crystal & case & method & remark & harmonic wavenumber (intensity-weighted mean) [cm-1] \\
\hline
Si(100)-(2×1), with one H on each dimer atom & band of the rock of CH3 bonded to N (mixed with the antisymmetric N-C stretch of CH3 bonded to N; the 3rd highest in wavenumber of 3 such; 2 modes per cell) at the reacting site after the step Si-H* + Mo(NtBu)2(NMe2)2 → Si-Mo(NtBu)2(NMe2)* + HNMe2, 1.2 nm² cell & PBEsol & the product may have lower forms & 1025 \\